A neutral Zr vacancy in Zr6BI12 in R-3 (38-atom cell) was studied in LDA, where its mean density of states in a window of roughly ±0.4 eV centred on E$_{F}$ equals 0.204 states/eV per atom.

A silver dopant on a gold site (Ag$_{Au}$) (site 1 of 2) in Au3 Bi1 Sr4 in I4/mmm (1-in-15 replacement) was studied in r²SCAN+rVV10, where its mean density of states in a window of roughly ±0.4 eV centred on E$_{F}$ equals 0.459 states/eV per atom.

Within r²SCAN+SOC, neutral zirconium on the titanium site (Zr$_{Ti}$) in C4 Mo1 Ti1 Zr2 in C2/m (cell size N$_{atoms}$ = 32) is found to have a mean density of states in a window of roughly ±0.4 eV centred on E$_{F}$ of 0.321 states/eV per atom.

The neutral molybdenum vacancy (Vac$_{Mo}$) (site 1 of 2) in Mo3 Se8 V1 in P$\bar{6}$m2 (cell size N$_{atoms}$ = 36) was studied in r²SCAN+rVV10, where its mean density of states in a window of roughly ±0.4 eV centred on E$_{F}$ equals 0.322 states/eV per atom, its spin polarisation in the vicinity of the Fermi level equals -1.58 % and its highest spin moment of any atom equals 1.096 μB.

Within OFR2, Sc3Zr5N8 in R-3m is found to have a mean density of states in a window of roughly ±0.4 eV centred on E$_{F}$ of 0.275 states/eV per atom.

Au1 Nb2 V1 in P4/mmm was studied in r²SCAN, where its mean density of states in a window of roughly ±0.4 eV centred on E$_{F}$ equals 0.910 states/eV per atom.

A selenium dopant on a tellurium site (Se$_{Te}$) (site 4 of 5) in Ge2 Sc2 Te5 in R3m (1-in-20 replacement) was studied in LDA, where its mean density of states in a window of roughly ±0.4 eV centred on E$_{F}$ equals 0.222 states/eV per atom.

A neutral Rh-on-Hf antisite in HfIrRh2 in P4/mmm (32-atom cell) was studied in r²SCAN+D3(BJ)-ATM, where its mean density of states in a window of roughly ±0.4 eV centred on E$_{F}$ equals 0.774 states/eV per atom.

Within r²SCAN+D3(BJ)+SOC, a zinc dopant on an arsenic site (Zn$_{As}$) (next to 4 Y and 2 Zr) in As4 Y3 Zr1 in Cmmm (1-in-16 replacement) (remark: doubtful: the average over energy may be far from the value at the Fermi level itself, and can even change the other way) is found to have a mean density of states in a window of roughly ±0.4 eV centred on E$_{F}$ of 0.260 states/eV per atom.

NbRu2Cu in P4/mmm was studied in r²SCAN+SOC, where its mean density of states in a window of roughly ±0.4 eV centred on E$_{F}$ equals 0.862 states/eV per atom.

Within MVS, Fe4Pt3Ni7 in P4/mmm is found to have a mean density of states in a window of roughly ±0.4 eV centred on E$_{F}$ of 0.928 states/eV per atom, a spin polarisation in the vicinity of the Fermi level of -66.17 % and a highest spin moment of any atom of 2.995 μB.

Within r²SCAN, Co16 Cu1 Ni3 Ti4 in P$\bar{4}$3m (remark: doubtful) is found to have a mean density of states in a window of roughly ±0.4 eV centred on E$_{F}$ of 0.976 states/eV per atom, a spin polarisation in the vicinity of the Fermi level of -59.09 %, a highest spin moment of any atom of 1.777 μB and a ΔH$_{mix}$ relative to TiCo$_{4}$Cu (F$\bar{4}$3m) and TiCo$_{4}$Ni (F$\bar{4}$3m) of -1.604 meV per atom.

Within vdW-DF3-opt1, a magnesium dopant on an aluminum site (Mg$_{Al}$) in Al1 C2 Ta3 in P6$_{3}$/mmc (doped with 25% magnesium) is found to have a mean density of states in a window of roughly ±0.4 eV centred on E$_{F}$ of 0.295 states/eV per atom.

Within PBEsol, a cobalt dopant on an iron site (Co$_{Fe}$) in C1 Fe1 Y1 in P4$_{2}$/mmc (1-in-8 replacement) is found to have a mean density of states in a window of roughly ±0.4 eV centred on E$_{F}$ of 0.733 states/eV per atom, a spin polarisation in the vicinity of the Fermi level of -31.05 %, a net spin magnetization integrated over the cell of 8.277 μB and a highest spin moment of any atom of 1.330 μB.

Hf substituting for Ta in TaNbV2N4 in P-6m2 (1 in 4) was studied in HSE06, where its mean density of states in a window of roughly ±0.4 eV centred on E$_{F}$ equals 0.223 states/eV per atom.

A tin dopant on a gold site (Sn$_{Au}$) in purple plague (AuAl$_{2}$) in Fm$\bar{3}$m (doped with 7.69% tin) was studied in OFR2, where its mean density of states in a window of roughly ±0.4 eV centred on E$_{F}$ equals 0.259 states/eV per atom.

Within vdW-DF-cx, a molybdenum dopant on a vanadium site (Mo$_{V}$) in Ba1 O8 Ru1 V2 in P$\bar{3}$m1 (1-in-6 replacement) is found to have a mean density of states in a window of roughly ±0.4 eV centred on E$_{F}$ of 0.328 states/eV per atom, a spin polarisation in the vicinity of the Fermi level of -59.35 %, a net spin magnetization integrated over the cell of 4.812 μB and a highest spin moment of any atom of 1.031 μB.

A gallium dopant on an indium site (Ga$_{In}$) in In1 Pt4 Sr2 Zn3 in P$\bar{4}$m2 (1-in-4 replacement) was studied in HSE06, where its mean density of states in a window of roughly ±0.4 eV centred on E$_{F}$ equals 0.297 states/eV per atom.

Within r²SCAN, a tantalum dopant on a niobium site (Ta$_{Nb}$) (site 1 of 2) in N7 Nb2 Ti3 W2 in P3m1 (doped with 25% tantalum) is found to have a mean density of states in a window of roughly ±0.4 eV centred on E$_{F}$ of 0.355 states/eV per atom.

A bromine dopant on a selenium site (Br$_{Se}$) (next to 3 Cr and 1 In) in Co1 Cr4 In1 Se8 in I$\bar{4}$m2 (1-in-16 replacement) was studied in r²SCAN, where its mean density of states in a window of roughly ±0.4 eV centred on E$_{F}$ equals 0.286 states/eV per atom, its spin polarisation in the vicinity of the Fermi level equals 86.84 %, its net spin magnetization integrated over the cell equals 20.74 μB and its highest spin moment of any atom equals 3.331 μB.

Within HSE06, neutral carbon at an interstitial site (C$_{i}$) in Au1 Cu2 Pd5 in I4/mmm (cell size N$_{atoms}$ = 32) is found to have a mean density of states in a window of roughly ±0.4 eV centred on E$_{F}$ of 0.486 states/eV per atom.

Within PBEsol, a neutral La interstitial in SrLa2Bi9 in P4/mmm (24-atom cell) (remark: doubtful) is found to have a mean density of states in a window of roughly ±0.4 eV centred on E$_{F}$ of 0.490 states/eV per atom.

A carbon dopant on a boron site (C$_{B}$) in B2 Co2 Hf1 in I4/mmm (1-in-10 replacement) was studied in HSE06, where its mean density of states in a window of roughly ±0.4 eV centred on E$_{F}$ equals 0.231 states/eV per atom.

A hafnium dopant on a tantalum site (Hf$_{Ta}$) in Nb2 Ru1 Ta2 in I4/mmm (1-in-10 replacement) was studied in r²SCAN+SOC, where its mean density of states in a window of roughly ±0.4 eV centred on E$_{F}$ equals 0.642 states/eV per atom.